Hf3Ni4Si4 (Immm) by PBEsol => DOS near E_F (about ±0.4 eV) 0.374 states/eV per atom
CoPtPdCu (P4mm), Li substituting for Cu, on 1 of 8 sublattice sites by PBEsol => DOS near E_F (about ±0.4 eV) 0.870 states/eV per atom, spin polarization ratio near the Fermi energy -48.07 %, net magnetic moment of the simulation cell (spin only) 20.15 μB, largest single-site spin moment (m_max) 2.010 μB
Zr3Nb2CN4 (Cm), Ti substituting for Nb (next to 3 C and 3 N), on 1 of 6 sublattice sites by PBEsol => DOS near E_F (about ±0.4 eV) 0.345 states/eV per atom
Fe6GaAl (P4/mmm) by LDA => DOS near E_F (about ±0.4 eV) 0.858 states/eV per atom, spin polarization ratio near the Fermi energy -21.75 %, largest single-site spin moment (m_max) 2.258 μB
L12 Ni3Ge (Pm-3m), Be substituting for Ge, 1 in 8 by optPBE-vdW => DOS near E_F (about ±0.4 eV) 0.828 states/eV per atom, spin polarization ratio near the Fermi energy -2.22 %, net magnetic moment of the simulation cell (spin only) 0.459 μB, largest single-site spin moment (m_max) 0.024 μB
TiCu2Ni3 (Imm2) by LDA (VWN) => DOS near E_F (about ±0.4 eV) 0.743 states/eV per atom
2H-NbSe2 (P63/mmc), Sc substituting for Nb, Sc doping level: 12.5% by HSE06+D3(BJ) (remark: doubtful: the cells may differ in a second way, such as a distortion that only some of them made, so their differences needn't come from the stated change) => DOS near E_F (about ±0.4 eV) 0.315 states/eV per atom
Nb5S4 (I4/m) by HSE06 => DOS near E_F (about ±0.4 eV) 0.367 states/eV per atom
Zr3GaO (Cmcm), neutral Zr vacancy (14-fold site), 30-atom host supercell by PBEsol => DOS near E_F (about ±0.4 eV) 0.576 states/eV per atom
Sr3MgN (Pm-3m) by MS-B86bl => DOS near E_F (about ±0.4 eV) 0.770 states/eV per atom
ikunolite (Bi4S3) (R-3m), P substituting for S (6-fold site), 1 in 12 by r2SCAN+D3(BJ) => DOS near E_F (about ±0.4 eV) 0.150 states/eV per atom
TiWMo2Co12 (P-6m2), Re substituting for Mo, on 1 of 6 sublattice sites by r2SCAN => DOS near E_F (about ±0.4 eV) 0.863 states/eV per atom